Computed values

[r2SCAN] copper nickel selenide Cu2Ni3Se8 (R-3m): formation enthalpy = -0.18 eV atom⁻¹
[vdW-DF3-opt2] intermetallic HfBi (Cmcm): formation enthalpy = -0.21 eV atom⁻¹
[r2SCAN+rVV10] intermetallic Mg4Ni (I4/m): formation enthalpy = -0.04 eV atom⁻¹
[vdW-DF-cx] tantalum sulfide Ta3S2 (I4/mmm): formation enthalpy = -0.71 eV atom⁻¹
[r2SCAN] Ho3GaO6 (Cmc21): formation enthalpy = -3.51 eV atom⁻¹
[r2SCAN] intermetallic MnGa2 (P4/mmm): formation enthalpy = -0.16 eV atom⁻¹
[r2SCAN+rVV10] potassium cadmium telluride K2Cd3Te4 (Pnma): formation enthalpy = -0.80 eV atom⁻¹
[r2SCAN] VP6O12 (R-3): formation enthalpy = -1.74 eV atom⁻¹